LaLuSc2O6 (I-42m, #121)
functional: r²SCAN
volume: 13 Å³ per atom

ReMoO6 (P4/mbm, #127)
functional: r²SCAN
formation energy: -1.9 eV per atom

Ca2Y2CAs2 (P-6m2)
functional: GGA-PBE
remark: doubtful: it includes the strain energy of another functional's geometry
formation energy: -0.6 eV per atom

ordered SnSe0.5Te0.5 (Pmn21, #31), same cell size and shape as Ge2SeTe
functional: DFT-LDA
density of states within about 0.2 eV of the Fermi level: 0.088 states/eV per atom